DFT results

ScFe4Ru (F-43m)
functional: r2SCAN + spin-orbit coupling
spin magnetization μ₀M: 1.60 T

MnCoPtGa (F-43m)
functional: r2SCAN + spin-orbit coupling
spin magnetization μ₀M: 1.11 T

cubic MoFe4Ru (F-43m)
functional: r2SCAN + spin-orbit coupling
spin magnetization μ₀M: 1.53 T

cubic Mn2VGe (Fm-3m)
functional: r2SCAN + spin-orbit coupling
spin magnetization μ₀M: 1.03 T

cubic LaMgNi4 (F-43m)
functional: r2SCAN + spin-orbit coupling
spin magnetization μ₀M: 0.10 T

cubic TiCoNiGa (F-43m)
functional: r2SCAN + spin-orbit coupling
spin magnetization μ₀M: 0.47 T

CoNi2 (C2/c)
functional: r2SCAN + spin-orbit coupling
spin magnetization μ₀M: 1.21 T

monoclinic Eu(NH3)2Br2 (C2/m)
functional: r2SCAN + spin-orbit coupling
spin magnetization μ₀M: 0.45 T